Computed values

PBE+D3(BJ) gives a neutral Te vacancy in Sn2S2SeTe (space group P3m1) (24-atom cell) a density of states within about 0.4 eV of the Fermi energy of 0.295 states/eV per atom.